DFT results

According to DD-PBE0 on HSE06 geometries, Be_C–Al_C in diamond (carbon) (charge +1, spin 1, about C3v symmetry, nucleus: Al with 1 Be at 1.94 Å and 6 C at 1.96 to 2.14 Å, part of the defect, 1.96 Å from the atom with the most spin) (remark: the isotropic part lacks core polarization) has a ²⁷Al Fermi contact coupling A_iso of -61.2 MHz and a ²⁷Al dipolar hyperfine coupling b (A∥ = a_iso + 2b) of -4.74 MHz.

According to HSE06 ΔSCF on r2SCAN+rVV10 geometries, a Ti atom (in HI2OTi; bonded to O and 2 I, and to 2 O of the surface) of the adsorbed product of the step O-TiI3* + H2O → O-TiI2(OH)* + HI (earlier: TiI4 binds at O-H and loses I as HI) on hydroxylated anatase TiO2(001), with 4.7 terminal OH per nm² (coverage 0.78 per nm²) (remark: its lab check passed, but had no case like this; the real surface's full reconstruction is left out; its calibration, in a metal, may not carry over; the product may have lower forms; less sure for a transition metal in a compound) has an EB(Ti 2p3/2) (adsorbate-free surface E_vac = 0, calibrated to one experimental line) of 462.79 eV.

According to HSE06 on r2SCAN geometries, an O atom (bonded to 2 In and 2 Zn; 2.47 Å from the defect) at an O vacancy holding one H (charge -1; as H on metal; the missing O was bonded to 2 In and 2 Zn; nearest metals Zn at 1.9 Å, In at 2.1 Å, Zn at 2.4 Å, In at 2.5 Å and Zn at 2.9 Å) in a-In-Zn-O (cation ratio In:Zn = 1:2) (remark: such values missed their lab check; a learned potential made the glass; it may ionize in a larger cell; metals trap two of the electrons, and in HSE06 such forms are almost never as stable as charge +1; includes a lasting rearrangement of the glass) has a C_Q (e²qQ/h) of ¹⁷O of -1.72 MHz.

At the LDA on r2SCAN+rVV10 geometries level, a free-standing (101) film of 6 cation layers cut from tetragonal (P42/nmc) ZrO2 (indexed on a 3.6 × 3.6 × 5.2 Å cell, with 2 H2O taken up on each face, doped with 2 Y for Zr and 1 O vacancy per 45 Å² cell, dopants in the second cation layer) (remark: not checked against measurements; includes a lasting rearrangement of the host) shows an energy to dissolve bixbyite Y₂O₃ in the host and precipitate monoclinic ZrO₂ of -0.501 eV per Y.

According to rev-vdW-DF2, the reaction acac* → CH3C(CH)O* + CH3CO* on Ir(100) (acac: acetylacetonate) has a C–C separation in the transition state of the bond undergoing scission of 1.95 Å, a transition-state imaginary-mode wavenumber with immobile slab atoms, sign dropped of 256 1/cm, a Bader charge on the adsorbate in the transition state (net) of -0.69 e and a ZPE correction to the forward barrier of -0.04 eV.

At the RPBE on rescaled r2SCAN geometries level, Br trapped at a vacancy in Cu [Fm-3m] (vacancies in equilibrium, under 1 bar of Br2, if no compound forms) (remark: not checked against measurements) shows a base-10 logarithm of the solid solubility of bromine at 100 °C in atoms per matrix atom of -34.3, a base-10 logarithm of the solid solubility of bromine at 400 °C in atoms per matrix atom of -20.8 and a base-10 logarithm of the solid solubility of bromine at 800 °C in atoms per matrix atom of -14.5.

According to r2SCAN molecular dynamics, the recoil ejection of Al2Cl5 from the surface of hydroxylated α-Al2O3(0001), with 15.3 bridging OH per nm², then modified (OH replaced by Cl: 15.3 per nm²) (kick along the outward normal to the group Al2Cl5 as a whole, which has 2 Al-Cl bonds to the surface and whose Al lies 1.71 Å below the highest atom, 1.37 nm² cell at 0 K, one trajectory after a recoil of 3.395 eV) has an increase in potential energy at t = 764.02 fs of 1.36 eV.

According to transition-state theory on r2SCAN+rVV10, the reaction H2O → OH* + H* (dissociative adsorption) on TiN(100) surface without adsorbates (1.16 nm² supercell) (remark: this method missed its lab check on barriers; its electronic state is in doubt) has a log10 of the number of barrier crossings per second per free site from the gas at 1 Torr, 400 °C of 4.9, a log10 of the surface reaction rate constant in s⁻¹, starting from the adsorbed state, at 100 °C of 8.4, a log10 of the surface reaction rate constant in s⁻¹, starting from the adsorbed state, at 200 °C of 9.1, a log10 of the surface reaction rate constant in s⁻¹, starting from the adsorbed state, at 300 °C of 9.6 and a log10 of the surface reaction rate constant in s⁻¹, starting from the adsorbed state, at 400 °C of 10.0.